compound	symmetry	case	functional	result	measured
TlCuThTeSe2	Cmcm	-	HSE06	formation energy from the elements -1.14 eV/atom	-
AlAu2CaGa	P4/nmm	-	r2SCAN	net magnetization 0.00 μB per atom	-
AlPd	P2_13	compare: mixture	LDA against the same mixture	energy above the competing phase assemblage in the local-density approximation -99 meV/atom	-
Ba2HfO6Sn	P4/mmm	gap: HSE06	the Bethe-Salpeter equation (on r²SCAN's bands, from HSE06's gap)	energy of the lowest optically active exciton (with Eg from HSE06) 5.10 eV	-
CrMn2O6Ta	R3	-	r²SCAN+U	volume 10.9 Å3/atom	-
LiBF4	I41/amd	-	HSE06	theoretical E_gap 11.24 eV	-
Ti2CoNi	Fm-3m	no spin	r2SCAN	volume 13.1 Å3/atom	-
Si6Ti2V	C222	-	PBE	formation energy from the elements -0.53 eV/atom	-
Pb2MnWO6	R3m	-	r²SCAN+U	minimum of the donor d character at the valence band edge and the acceptor d character at the conduction band edge 49 %	-
HoPt2Ge2	P4/nmm	-	PBE	volume 18.6 Å3/atom	-
ilmenite-type MnNiO3	R-3	-	r²SCAN+U	maximum local magnetic moment 2.57 μ_B; μ0M 0.25 T; ferromagnetic stabilization energy relative to the lowest competing magnetic order -62.1 meV per magnetic atom	ordered moment = 2.2 μB (for Mn, neutron diffraction), saturation magnetisation = 0.126 T (ilmenite, 298 K)
B4Co2V	Immm	-	r2SCAN	crystal density 6.55 g cm⁻³; cohesion energy 6.07 eV/atom; DOS(EF) 0.30 per eV per atom	-
FeO4Sb	P2/c	-	r²SCAN+U	formation energy from the elements -1.68 eV/atom	-
BaF6Pb2	P3	-	HSEsol	formation energy from the elements -2.91 eV/atom	-
Br2InK	Pnma	-	r2SCAN	high-frequency dielectric constant ε∞ (r2SCAN) 4.18	-
FHS	P-4	-	r²SCAN+D4	net magnetization 0.00 μB per atom	-
Eu2NbO6Sc	C2/m	-	r2SCAN	shear modulus μ 77 GPa; E 201 GPa	-
EuF7P	Cm	-	r²SCAN+U, with Eu²⁺ and U = 5 eV	energy position of the first unoccupied 4f state from r²SCAN+U 14.0 eV; position of the highest occupied 4f level (r2SCAN+U) 3.3 eV	-
Br8ReTc	P2	-	r²SCAN+rVV10	crystal density 5.42 g cm⁻³; energy above the convex hull of competing phases 9 meV/atom; cohesion energy 3.12 eV/atom	-
LuRe2	Fd-3m	-	r2SCAN	crystal density 16.89 g cm⁻³; energy above the convex hull of competing phases 33 meV/atom; cohesion energy 6.78 eV/atom; DOS(EF) 0.66 per eV per atom	-
AuI2Rb	C2/c	-	r²SCAN+rVV10	crystal density 5.35 g cm⁻³; cohesion energy 2.73 eV/atom	-
Be2IrRh	I4/mmm	-	r2SCAN	net magnetization 0.00 μB per atom	-
PtSe2Br6	P-1	-	HSE06	theoretical Eg (direct) 2.27 eV	-
ordered Ba0.45Sr0.55O	R-3m	-	r2SCAN	theoretical E_gap 3.06 eV	-